Calculations on a recoiling Ga atom in GaSb (F-43m) (bonded to 4 Sb, 144-atom cell at 0 K, kicked along [1 1 0.17], 28° from pointing at a bonded neighbour, on a line that passes 0.5 Å from the Ga atom 4.3 Å ahead, one trajectory after a recoil of 11.9 eV) with RPBE on r2SCAN geometries (remark: not checked against measurements) yield a max. PE over trajectory frames (perfect lattice taken as zero) of 8.57 eV.
With LAK on r2SCAN geometries, we obtain for the nearest metal to an H on metal at an O vacancy holding one H (charge +1) in amorphous In-Ga-Zn oxide (In:Ga:Zn = 1:1:2) (remark: such values missed their lab check; a learned potential made the glass; some sites include a lasting rearrangement of the glass) a site-averaged magnitude of the ⁶⁷Zn NMR quadrupolar coupling C_Q (12 such Zn sites) of 23.3 MHz, a minimum absolute nuclear quadrupole coupling constant C_Q of zinc-67 among 12 sites where that atom is zinc of 13.0 MHz, a maximum magnitude of the ⁶⁷Zn quadrupolar coupling constant C_Q over 12 sites where that atom is Zn of 40.2 MHz, a standard deviation (1σ) of the magnitude of the ⁶⁷Zn quadrupolar coupling constant C_Q over 12 Zn sites of 7.2 MHz, an absolute ⁷¹Ga C_Q (mean of 9 sites where that metal is Ga) of 12.6 MHz and a minimum absolute ⁷¹Ga quadrupolar coupling constant C_Q among 9 sites where that atom is Ga of 6.3 MHz.
With HSE06 on r2SCAN geometries, we obtain for an O atom (bonded to 1 In and 3 Zn at 1.91 to 2.16 Å) in amorphous 1:1:4 indium-gallium-zinc oxide (sample 5, generated by quenching, no defect introduced) (remark: such values missed their lab check; a learned potential made the glass) a ¹⁷O C_Q of -3.08 MHz.
Calculations on an O atom (bonded to 3 In and 1 Ga; 2.99 Å from the defect) at an O vacancy holding one H (charge +1; as H on metal; the missing O was bonded to 2 In and 2 Ga; nearest metals Ga at 1.8 Å, In at 2.2 Å, Ga at 2.3 Å, In at 2.4 Å and Ga at 3.4 Å) in amorphous In-Ga oxide (In:Ga = 2:1) with LAK on r2SCAN geometries (remark: such values missed their lab check; a learned potential made the glass; the structure isn't a minimum in HSE06; the sign means little, as η is near 1) yield a ¹⁷O C_Q of -3.11 MHz.
With HSE06, we obtain for an O vacancy with added H near the Al$_2$O$_3$/GaN(0001) interface (1.1 Å deep in a-Al$_2$O$_3$ on N-face GaN (000$\bar{1}$), interface 2) (remark: one site in one model; one charge is only metastable; the passivant doesn't stay bonded at the defect; includes a wider rearrangement of the stack; its depth differs with its charge; this method missed its lab check) a trap energy E$_T$ − E$_V$ for the +1/0 transition, with respect to the GaN valence band of 3.68 eV and a trap energy E$_T$ − E$_V$ for the +1/-1 transition, with respect to the GaN valence band of 3.41 eV.
Calculations on Nb_6 on TiN(111):O, with O in all sites of the next N layer (lowest-energy structure found, unreacted with the surface) with r2SCAN+rVV10 (remark: this method missed its lab check; a larger cell may hold a lower, longer shape; an idealized termination) yield a per-atom dissociation energy of the supported cluster into isolated adatoms of 0.05 eV, an E_(N−1) + E$_1$ − E$_N$ (adsorbed clusters and isolated adatom) of 0.74 eV, a formation energy per atom relative to the bulk metal of 1.76 eV and a binding energy per atom relative to free atoms (positive = bound) of 5.00 eV.
Calculations on an osmium-on-cadmium substitution (Os$_{\mathrm{Cd}}$) in cadmium telluride (in the q = +2 charge state) with r2SCAN yield a q$_{Bader}$(Te) averaged over 4 atoms 2.6 Å from the defect center of -0.31 e and a q$_{Bader}$(Cd) averaged over 11 atoms 4.6 Å from the defect center of 0.59 e.
Calculations on the aqueous oxidation of the Si-Sb bond of SiH2(OH)-SbH2 (a cluster model of antimony-doped silicon) by H2O2 with NH3 (3 further explicit H2O molecules, [etchant] 1 M, preassociated, alternative path, multistep oxidation pathway) with PBE0-D3(BJ)/SMD//B3LYP-D4 (remark: this method missed its lab check) yield a maximum Gibbs energy rise from the reactants or any minimum to a later transition state at 25 °C of 52.3 kJ/mol.
Calculations on randomly placed Mg atoms on Al sites in NiAl (Pm-3m) (6.1 per 100 lattice sites, or 12% of the Al sites) with r2SCAN on PBEsol geometries yield a DOS at E$_F$ of 0.44 states/(eV atom).
Calculations on aqueous [RhCl3(H2O)3] (octahedral, singlet) with ωB97M-V/SMD//B3LYP-D4 with no outer waters yield a lowest Rh–Cl WBI of 0.47, a Rh–Cl Wiberg bond index (highest value) of 0.59, a smallest Wiberg bond order among the Rh–OH2 bonds of 0.25 and a largest Rh–water Wiberg bond order of 0.34.
Calculations on the oxygen atom adsorbed on the (110) surface of tungsten (oxygen overlayer of 5.3 atoms/nm² (3 per cell), most loosely bound atom at its most stable binding site, others left adsorbed) with rev-vdW-DF2 yield an O height above the topmost atoms of the clean surface of 1.25 Å, an O–W NN distance of 2.04 Å, a distance from O to its nearest O neighbor in the adlayer of 2.77 Å and a Bader effective charge of O of -1.06 e.
Calculations on a nitrogen-on-oxygen substitution (N$_{\mathrm{O}}$) in cubic scandium oxide (overall spin moment 1 μB when the defect charge is 0, 0 μB when it is -1) with HISS (remark: such values missed their lab check) yield a vertical transition energy for radiative electron capture, initial charge state 0 of 2.44 eV, a vertical electron photoionization energy of the defect in charge state -1 of 4.96 eV, a vertical emission energy for radiative hole capture at charge state -1 of 1.69 eV and an E$_{abs}$ for hole photoemission to the valence band from q = 0 (vertical) of 4.21 eV.